First-principles data

CaLa5S8 [I-4] by r2SCAN+rVV10 (remark: 60% if the elements aren't told apart) → surface area fraction of the dominant form on the equilibrium crystal shape 33 %
Y$_2$SiSe [I4$_1$/amd, no. 141] by r2SCAN+rVV10 (remark: 83% if the elements aren't told apart) → surface area fraction of the dominant form on the equilibrium crystal shape 54 %
Bi$_2$Sc$_3$Te [Cmcm, no. 63] by r2SCAN+rVV10 (remark: 51% if the elements aren't told apart) → surface area fraction of the dominant form on the equilibrium crystal shape 34 %
Ti$_8$ON$_3$ [C2/m, no. 12] by r2SCAN+rVV10 (remark: 73% if the elements aren't told apart) → surface area fraction of the dominant form on the equilibrium crystal shape 49 %
CdCu$_2$GeTeS$_3$ [Cm, no. 8] by r2SCAN+rVV10 → surface area fraction of the dominant form on the equilibrium crystal shape 19 %
ZrSc$_3$N$_4$ [Cmmm, no. 65] by r²SCAN (remark: 100% if the elements aren't told apart) → surface area fraction of the dominant form on the equilibrium crystal shape 67.2 %
HfTi3N4 [Cmmm] by PBEsol (remark: 100% if the elements aren't told apart) → surface area fraction of the dominant form on the equilibrium crystal shape 67 %
Li$_4$F$_3$ [P4/mmm, no. 123] by r²SCAN → surface area fraction of the dominant form on the equilibrium crystal shape 63 %, degree of flatness of the equilibrium particle shape 1.47, elongation of the Wulff shape 1, sphericity of the Wulff shape 0.838
YCa$_4$Te$_5$ [I4/mmm, no. 139] by r2SCAN+rVV10 (remark: 100% if the elements aren't told apart) → surface area fraction of the dominant form on the equilibrium crystal shape 66 %
ZrHf$_5$N$_3$ [C2/m, no. 12] by r²SCAN (remark: 51% if the elements aren't told apart) → surface area fraction of the dominant form on the equilibrium crystal shape 25 %
Ni2Pt3 [P-1] by r²SCAN (remark: 72% if the elements aren't told apart) → surface area fraction of the dominant form on the equilibrium crystal shape 20.1 %
LaSr$_3$O$_4$ [C2/m, no. 12] by r²SCAN (remark: 45% if the elements aren't told apart) → surface area fraction of the dominant form on the equilibrium crystal shape 35 %